First-principles data

crystal	system	functional	frequency ω at which the normalized cumulative κ_L reaches 50% [cm^-1]	frequency ω at which the normalized cumulative κ_L reaches 90% [cm^-1]
defect chalcopyrite CdGa2S4	at 300 K	r2SCAN	38	67